First-principles data

## Ba1 Cu1 Hf2 P4 (space group Cmcm)
r2SCAN meta-GGA results
shortest Cu–P bond length: 2.26 angstrom
shortest Hf–P bond length: 2.62 angstrom
shortest Ba–P bond length: 3.09 angstrom

## NiRh5Pt4 (space group P4/mmm)
r2SCAN meta-GGA results
shortest Ni–Rh bond length: 2.56 angstrom
NN Pt–Pt separation: 2.73 angstrom
NN Rh–Rh separation: 2.73 angstrom

## Ba2 Ga3 Pd4 Sn1 (space group P-4m2)
r2SCAN meta-GGA results
shortest Pd–Ga bond length: 2.57 angstrom
shortest Pd–Sn bond length: 2.70 angstrom
shortest Ba–Pd bond length: 3.41 angstrom

## Br6 K2 Ti1 Tl1 (space group P-1)
r2SCAN+U+rVV10 results
shortest Ti–Br bond length: 2.59 angstrom
shortest Tl–Br bond length: 3.20 angstrom
shortest K–Br bond length: 3.26 angstrom